1. Sc2RhIr11Sn2B2 [P4/mmm]: DFT-r2SCAN incompressibility 269 GPa
2. Li7SbSe2 [I4/mmm]: DFT-r2SCAN incompressibility 34 GPa
3. TiTcO$_4$ [P-42$_1$m]: DFT-r2SCAN incompressibility 241 GPa
4. Li24Ni9Ge2O25 [P-31m]: r²SCAN+U incompressibility 109 GPa